Relaxed structures from a DFT study of interstitial Na at the I2 stacking fault on (0001) in CdSe (P63mc)

They can include metastable forms, forms that only their symmetry keeps from distorting, and reference structures, such as a clean host or a free molecule. Many lattices were held, and may come from another functional. Learned potentials proposed many of the starting structures, and made any amorphous part.

A periodic cell with the fault and a point defect at one site (96 Cd, 1 Na and 96 Se atoms, charge +1), relaxed in r2SCAN:
193
Lattice="13.0401 -7.5287 0 0 15.0574 0 -2.1733 -1.2548 28.355" pbc="T T T"
Cd 6.523 -3.764 0.004
Cd 10.868 -3.763 0.004
Cd 0.002 0.001 0.005
Cd 4.349 0 0.005
Cd 8.698 0 0.007
Cd 2.175 3.766 0.005
Cd 6.524 3.766 0.008
Cd 10.87 3.765 0.003
Cd 0.002 7.531 0.004
Cd 4.349 7.532 0.007
Cd 8.696 7.531 0.003
Cd 2.175 11.293 0.004
Se 6.522 -3.765 2.662
Se 10.867 -3.764 2.663
Se 0.002 0.001 2.662
Se 4.347 0 2.661
Se 8.696 0 2.664
Se 2.174 3.764 2.662
Se 6.522 3.765 2.665
Se 10.868 3.764 2.662
Se 0.001 7.53 2.662
Se 4.348 7.53 2.664
Se 8.694 7.529 2.662
Se 2.175 11.292 2.663
Cd 10.868 -6.274 3.539
Cd 4.349 -2.51 3.539
Cd 8.694 -2.509 3.545
Cd 2.175 1.255 3.542
Cd 6.521 1.254 3.541
Cd 10.869 1.255 3.544
Cd 0.001 5.02 3.539
Cd 4.347 5.019 3.541
Cd 8.697 5.02 3.545
Cd 2.174 8.783 3.545
Cd 6.522 8.784 3.544
Cd 0.001 12.548 3.539
Se 10.866 -6.278 6.202
Se 4.347 -2.509 6.202
Se 8.69 -2.51 6.208
Se 2.172 1.253 6.205
Se 6.517 1.25 6.203
Se 10.865 1.253 6.208
Se 0.001 5.018 6.202
Se 4.342 5.018 6.203
Se 8.693 5.018 6.208
Se 2.172 8.78 6.208
Se 6.519 8.782 6.208
Se -0.003 12.549 6.202
Cd 6.516 -3.766 7.082
Cd 10.868 -3.767 7.068
Cd -0.001 -0.001 7.08
Cd 4.344 -0.001 7.081
Cd 8.691 0 7.082
Cd 2.171 3.762 7.081
Cd 6.516 3.761 7.068
Cd 10.867 3.763 7.082
Cd -0.003 7.525 7.082
Cd 4.346 7.526 7.082
Cd 8.693 7.529 7.082
Cd 2.172 11.295 7.068
Se 10.869 -3.768 9.735
Se -0.001 -0.001 9.749
Se 4.343 0 9.75
Se 2.171 3.761 9.75
Se 6.514 3.761 9.736
Se 2.171 11.297 9.735
Se 6.511 -3.764 9.751
Se 8.686 0.003 9.751
Se 10.871 3.765 9.751
Se -0.004 7.52 9.751
Se 4.346 7.52 9.751
Se 8.696 7.532 9.751
Cd 10.87 -6.27 10.617
Cd 4.336 -2.508 10.618
Cd 8.696 -2.514 10.593
Cd 2.17 1.253 10.617
Cd 6.512 1.259 10.617
Cd 10.864 1.253 10.61
Cd -0.004 5.009 10.618
Cd 4.347 5.009 10.617
Cd 8.687 5.015 10.593
Cd 2.171 8.788 10.593
Cd 6.517 8.782 10.61
Cd 0.006 12.548 10.617
Se 10.879 -6.267 13.291
Se 4.33 -2.503 13.292
Se 8.715 -2.525 13.262
Se 2.169 1.252 13.293
Se 6.502 1.262 13.292
Se 10.863 1.253 13.283
Se -0.003 5.001 13.292
Se 4.344 5 13.292
Se 8.667 5.004 13.263
Se 2.17 8.81 13.262
Se 6.517 8.782 13.283
Se 0.012 12.555 13.291
Cd 8.691 -5.028 14.15
Cd 6.536 -1.267 14.075
Cd 2.171 6.294 14.076
Cd 10.846 6.262 14.076
Cd -0.009 10.041 14.15
Cd 10.87 -1.254 14.151
Cd 2.171 -1.242 14.191
Cd 0.01 2.501 14.191
Cd 4.329 2.5 14.191
Cd 8.689 2.501 14.15
Cd 6.511 6.275 14.15
Cd 4.349 10.04 14.151
Se 8.726 -5.042 16.82
Se 6.655 -1.334 16.756
Se 10.901 -1.276 16.821
Se 8.654 2.488 16.82
Se 10.731 6.196 16.756
Se 6.482 6.251 16.821
Se 2.172 6.431 16.756
Se -0.004 10.079 16.82
Se 4.345 10.078 16.821
Se 2.173 -1.191 16.884
Se 0.054 2.477 16.884
Se 4.282 2.473 16.884
Cd -0.212 -0.123 17.625
Cd 4.558 -0.125 17.628
Cd 2.168 4.011 17.629
Cd 6.552 -3.817 17.719
Cd 10.891 -3.782 17.716
Cd 8.755 -0.004 17.719
Cd 6.485 3.745 17.716
Cd 10.828 3.712 17.719
Cd 8.629 7.523 17.719
Cd -0.03 7.584 17.719
Cd 4.373 7.584 17.72
Cd 2.17 11.323 17.716
Na 2.176 1.257 18.897
Se 0.004 0.002 20.344
Se 4.345 0.002 20.345
Se 2.174 3.763 20.346
Se 6.511 -3.764 20.374
Se 10.849 -3.754 20.376
Se 8.69 0.009 20.375
Se 6.538 3.775 20.376
Se 10.876 3.764 20.375
Se -0.004 7.522 20.375
Se 4.353 7.522 20.376
Se 8.697 7.538 20.375
Se 2.173 11.273 20.376
Cd 8.682 -5.014 21.278
Cd 2.173 -1.31 21.302
Cd 6.543 -1.267 21.276
Cd 10.858 -1.247 21.277
Cd -0.048 2.538 21.302
Cd 4.396 2.538 21.303
Cd 8.705 2.516 21.278
Cd 2.174 6.301 21.277
Cd 6.531 6.281 21.278
Cd 10.846 6.262 21.274
Cd -0.001 10.026 21.278
Cd 4.349 10.027 21.277
Se 8.694 -5.018 23.929
Se 2.175 -1.253 23.936
Se 6.52 -1.252 23.923
Se 10.868 -1.253 23.928
Se 0.002 2.51 23.936
Se 4.347 2.51 23.937
Se 8.695 2.511 23.929
Se 2.175 6.273 23.923
Se 6.522 6.275 23.929
Se 10.871 6.276 23.921
Se 0.001 10.039 23.929
Se 4.349 10.039 23.928
Cd 6.521 -3.764 24.819
Cd 10.862 -3.759 24.822
Cd -0.003 -0.002 24.825
Cd 4.353 -0.002 24.826
Cd 8.696 0.002 24.819
Cd 2.174 3.771 24.826
Cd 6.527 3.769 24.823
Cd 10.869 3.765 24.819
Cd 0.001 7.53 24.819
Cd 4.35 7.53 24.819
Cd 8.695 7.53 24.818
Cd 2.175 11.286 24.822
Se 6.522 -3.762 27.473
Se 10.868 -3.763 27.474
Se 0.002 0.001 27.474
Se 4.35 0.001 27.476
Se 8.695 0.001 27.472
Se 2.176 3.766 27.476
Se 6.522 3.765 27.475
Se 10.869 3.766 27.472
Se 0.003 7.529 27.473
Se 4.348 7.529 27.473
Se 8.697 7.53 27.472
Se 2.176 11.293 27.474

A periodic cell with the fault and a point defect at one site (96 Cd, 1 Na and 96 Se atoms, charge +1), relaxed in r2SCAN:
193
Lattice="13.0401 -7.5287 0 0 15.0574 0 -2.1733 -1.2548 28.355" pbc="T T T"
Cd 0.004 0.003 0.007
Cd 4.35 0.002 0.005
Cd 8.694 0.002 0.002
Cd 2.177 3.766 0.005
Cd 6.521 3.765 0.007
Cd 4.348 7.528 0.001
Se 6.517 -3.756 2.66
Se 10.88 -3.762 2.659
Se 0.007 0.002 2.675
Se 4.35 0.004 2.676
Se 8.694 0.002 2.671
Se 2.18 3.763 2.676
Se 6.52 3.763 2.677
Se 10.861 3.767 2.657
Se 0.007 7.52 2.66
Se 4.35 7.526 2.671
Se 8.695 7.521 2.657
Se 2.183 11.3 2.659
Cd 10.862 -6.272 3.516
Cd 4.35 -2.503 3.546
Cd 8.701 -2.516 3.515
Cd 2.179 1.257 3.55
Cd 6.522 1.256 3.548
Cd 10.878 1.257 3.514
Cd 0.009 5.016 3.546
Cd 4.35 5.018 3.548
Cd 8.692 5.017 3.543
Cd 2.172 8.79 3.515
Cd 6.529 8.79 3.514
Cd 0 12.54 3.516
Se 10.852 -6.269 6.187
Se 4.352 -2.497 6.221
Se 8.706 -2.528 6.186
Se 2.179 1.256 6.23
Se 6.526 1.255 6.229
Se 10.893 1.26 6.185
Se 0.015 5.015 6.221
Se 4.351 5.021 6.229
Se 8.689 5.015 6.218
Se 2.165 8.801 6.186
Se 6.539 8.801 6.185
Se -0.002 12.53 6.186
Cd -0.018 -0.012 6.998
Cd 8.724 -0.013 6.996
Cd 4.352 7.558 6.996
Cd 6.528 -3.757 7.076
Cd 10.877 -3.769 7.075
Cd 4.353 0.003 7.103
Cd 2.18 3.765 7.103
Cd 6.524 3.764 7.099
Cd 10.867 3.76 7.075
Cd 0.012 7.529 7.076
Cd 8.691 7.528 7.075
Cd 2.176 11.301 7.075
Se 10.913 -3.788 9.746
Se 6.532 -3.715 9.747
Se -0.146 -0.086 9.681
Se 8.858 -0.087 9.68
Se 10.837 3.742 9.746
Se 0.049 7.514 9.747
Se 8.659 7.513 9.746
Se 4.354 7.714 9.679
Se 2.177 11.343 9.746
Se 4.356 0.064 9.793
Se 2.234 3.74 9.794
Se 6.478 3.739 9.791
Cd 1.948 1.124 10.532
Cd 6.766 1.122 10.532
Cd 4.357 5.297 10.532
Cd 4.355 -2.478 10.641
Cd 0.032 5.009 10.641
Cd 8.678 5.01 10.641
Cd 10.803 -6.275 10.654
Cd 8.742 -2.567 10.655
Cd 10.947 1.255 10.655
Cd 2.148 8.853 10.655
Cd 6.561 8.852 10.655
Cd -0.031 12.491 10.654
Na 4.363 2.519 11.513
Se 10.88 -6.27 13.304
Se 4.354 -2.504 13.296
Se 8.699 -2.5 13.304
Se 2.227 1.286 13.252
Se 6.484 1.284 13.253
Se 10.869 1.259 13.305
Se 0.009 5.022 13.296
Se 4.355 4.972 13.253
Se 8.699 5.023 13.296
Se 2.184 8.783 13.304
Se 6.525 8.783 13.305
Se 0.01 12.557 13.304
Cd 8.702 -5.015 14.196
Cd 10.877 -1.251 14.194
Cd 2.188 -1.237 14.171
Cd 6.52 -1.239 14.172
Cd 0.023 2.513 14.171
Cd 8.686 2.514 14.173
Cd 2.188 6.265 14.171
Cd 6.52 6.266 14.173
Cd 10.872 6.276 14.193
Cd 0.008 10.043 14.196
Cd 4.354 10.045 14.194
Cd 4.356 2.513 14.464
Se 8.698 -5.015 16.846
Se 10.875 -1.253 16.846
Se 2.173 -1.243 16.827
Se 6.53 -1.243 16.828
Se 0.008 2.506 16.827
Se 8.694 2.506 16.829
Se 2.187 6.279 16.827
Se 6.515 6.279 16.828
Se 10.868 6.276 16.845
Se 0.005 10.043 16.846
Se 4.351 10.047 16.846
Se 4.352 2.514 17.026
Cd 6.527 -3.754 17.728
Cd 10.876 -3.765 17.728
Cd 0 0.001 17.74
Cd 8.703 0.002 17.742
Cd 10.867 3.764 17.728
Cd 0.011 7.532 17.728
Cd 4.351 7.539 17.742
Cd 8.692 7.532 17.728
Cd 2.176 11.304 17.728
Cd 4.351 -0.06 17.778
Cd 2.122 3.801 17.777
Cd 6.581 3.802 17.78
Se 6.525 -3.757 20.385
Se 10.872 -3.762 20.385
Se 0.004 0.004 20.393
Se 4.351 -0.008 20.423
Se 8.698 0.004 20.395
Se 2.167 3.776 20.422
Se 6.534 3.775 20.425
Se 10.869 3.767 20.385
Se 0.007 7.533 20.385
Se 4.351 7.534 20.395
Se 8.695 7.533 20.385
Se 2.176 11.3 20.385
Cd 8.697 -5.014 21.27
Cd 2.168 -1.257 21.292
Cd 6.534 -1.257 21.293
Cd 10.875 -1.252 21.271
Cd -0.006 2.509 21.291
Cd 4.349 2.514 21.275
Cd 8.709 2.51 21.294
Cd 2.176 6.291 21.294
Cd 6.526 6.291 21.294
Cd 10.867 6.277 21.271
Cd 0.004 10.043 21.27
Cd 4.351 10.048 21.271
Se 8.695 -5.017 23.931
Se 2.172 -1.251 23.947
Se 6.524 -1.253 23.948
Se 10.871 -1.253 23.932
Se 0.001 2.509 23.947
Se 4.347 2.511 23.936
Se 8.698 2.51 23.949
Se 2.175 6.278 23.949
Se 6.522 6.28 23.949
Se 10.869 6.277 23.931
Se 0.001 10.041 23.931
Se 4.349 10.043 23.932
Cd 6.522 -3.765 24.818
Cd 10.866 -3.762 24.813
Cd -0.003 0 24.825
Cd 4.348 0.004 24.82
Cd 8.7 -0.002 24.822
Cd 2.176 3.765 24.82
Cd 6.519 3.766 24.813
Cd 10.872 3.771 24.817
Cd -0.001 7.534 24.818
Cd 4.347 7.538 24.821
Cd 8.7 7.533 24.817
Cd 2.174 11.293 24.813
Se 6.524 -3.763 27.481
Se 10.873 -3.765 27.476
Se 0.003 0.002 27.488
Se 4.348 0.002 27.484
Se 8.696 -0.001 27.484
Se 2.176 3.764 27.484
Se 6.517 3.763 27.477
Se 10.869 3.769 27.481
Se 0.003 7.531 27.481
Se 4.347 7.532 27.484
Se 8.699 7.529 27.481
Se 2.176 11.299 27.476
Cd 4.347 -5.014 28.348
Cd 8.7 -5.017 28.347
Cd 8.693 2.513 28.344
Cd -2.169 6.271 28.348
Cd 6.523 6.273 28.344
Cd 0.004 10.043 28.347
